Simulation summary

[r²SCAN] monoclinic intermetallic PdFePt5 (space group Cm) (remark: doubtful: it includes the strain energy of another functional's geometry): excess enthalpy over a mechanical mixture of C2/m PdPt6 and C2/m PdFe6 = -126.8 meV/atom